First-principles data

## Cs2AuI (R3m)
WC results
formation energy per atom: -0.91 eV/atom

## Li3NaCs2F6 (C2, #5)
HSE06 hybrid DFT results
remark: doubtful: it includes the strain energy of another functional's geometry
ΔH_mix relative to CsNa2F3 (Immm) and CsLi2F3 (Immm): 2.518 meV atom⁻¹

## AlLiNaKH6 (F-43m, #216)
DFT (PBEsol) results
hole effective mass mh* harmonically averaged over directions: 0.573 m₀
VRH shear modulus G: 29.11 GPa
VRH Young's modulus: 67.93 GPa
highest Gamma-point phonon wavenumber of the calculated cell: 1547 1/cm
ν (Hill average): 0.167
longitudinal wave speed cL in a polycrystal: 6.740 km/s

## ordered ZnS0.75Te0.25 (P3m1, #156)
DFT (PBEsol) results
remark: without LO-TO splitting
highest Γ-point phonon frequency: 334 1/cm

## Li3BrICl (Cc), -1.5% biaxial strain in the (100) plane
r2SCAN meta-GGA results
mean atomic volume: 25.3 Å^3/atom

## GaIr2Sr2Ge (P4mm, #99)
vdW-DF3-opt1 results
mean atomic volume: 22.5 Å^3/atom

## Cd2Zn3S2Se3 (R3m)
r²SCAN+D4 results
remark: without LO-TO splitting
highest Γ-point phonon frequency: 329 1/cm

## Zn4CdMgSe2Te4 (C222, #21)
optB86b-vdW results
hole effective mass mh* harmonically averaged over directions: 0.216 m₀

## silicon disulfide (SiS2) (Cc, #9)
DFT-LDA results
calculated min. direct gap: 2.577 eV

## Zr2CAs (P63/mmc, #194), on the lattice of Ti2CAs
rev-vdW-DF2 results
density of electronic states g(E) within roughly 0.2 eV on either side of the Fermi level: 0.494 states/eV per atom

## BiSc2O2 (I4/mmm, #139), on the lattice of Y2BiO2
HSE06 hybrid DFT results
calculated Eg: 0.00 eV

## lithium indium telluride (LiInTe2) (P-3m1, #164), +0.75% uniaxial strain along [11-20]
HSE06 hybrid DFT results
mean transverse strain ε_trans: -0.229 %

## ordered AgBTeS0.5Se0.5 (C2, #5)
DFT (PBEsol) results
average electron effective mass: 0.23 m₀

## Ta2RuV2N5 (P3m1)
PET-OMAD-S (machine-learned potential) results
lowest Γ-point phonon frequency excluding acoustic modes (imaginary reported as negative): -194.0 1/cm

## MnNa2GeS4 (I-4, #82)
r2SCAN meta-GGA results
average electron effective mass: 3.24 m₀

## Ba2LuBiO6 (R-3)
r2SCAN meta-GGA results
remark: without LO-TO splitting
highest Γ-point phonon frequency: 687 1/cm

## Cu2Ag2LaMg (P-3m1, #164)
DFT (PBEsol) results
B0: 79 GPa

## TaCa2N3 (C2/c, #15)
DFT (PBEsol) results
hole effective mass mh* harmonically averaged over directions: 0.523 m₀
VRH shear modulus G: 54.17 GPa
VRH Young's modulus: 142.4 GPa
ν (Hill average): 0.314
longitudinal wave speed cL in a polycrystal: 5.988 km/s

## ordered Mg0.5Hg0.25Zn0.25S (R3m, #160)
DFT (PBEsol) results
average electron effective mass: 0.17 m₀

## In2V3TiHf2C2 (Fmmm, #69)
r²SCAN+SOC results
mean atomic volume: 15.2 Å^3/atom

## MoYN3 (Cmcm, #63)
DFT (PBEsol) results
remark: doubtful
static k value: 23.6

## AuKCl2 (R-3m, #166)
DFT-LDA results
average electron effective mass: 0.68 m₀

## PtCuF6 (R-3, #148)
r2SCAN meta-GGA results
a: 4.943 Å
length of lattice vector c: 13.75 Å
ρ: 6.379 g cm⁻³
mean nearest-neighbor separation: 1.957 Å

## cubic Laves phase Co2Zr
r2SCAN meta-GGA results
intrinsic resistivity at 300 K: 45.2 μΩ·cm

## wurtzite magnesium selenide (P63mc, #186), +1.2% biaxial strain in the (11-20) plane
r²SCAN-L results
energy relative to the unstrained structure: 1.605 meV atom⁻¹
average in-plane stress (σxx + σyy)/2 (tensile > 0): 0.937 GPa

## Rb2ZnGeTe4 (I-42m)
HSE06 hybrid DFT results
mean atomic volume: 35.2 Å^3/atom

## HfSc3Sb2C2 (P3m1, #156)
DFT (PBEsol) results
B0: 115 GPa

## PdCa2Se (R-3m, #166)
r2SCAN meta-GGA results
ρ: 4.265 g cm⁻³
mean nearest-neighbor separation: 2.955 Å
a: 4.143 Å
length of lattice vector c: 20.87 Å
average of the 6 shortest interatomic distances from the Ca site: 2.957 Å

## PbSnCa6NF (F-43m, #216)
HSE06 hybrid DFT results
highest Gamma-point phonon wavenumber of the calculated cell: 425.7 1/cm
ΔH_mix relative to Ca6Pb2NF (Fm-3m) and Ca6Sn2NF (Fm-3m): 0.273 meV atom⁻¹

## ordered Cs0.2Rb0.2Li0.6I (Cm, #8)
r2SCAN meta-GGA results
average electron effective mass: 0.33 m₀

## Zn2RbBO3Cl2 (R32, #155)
r²SCAN+D4 results
static k value: 4.7

## YSc3S6 (Cm)
DFT-LDA results
hole effective mass mh* harmonically averaged over directions: 0.883 m₀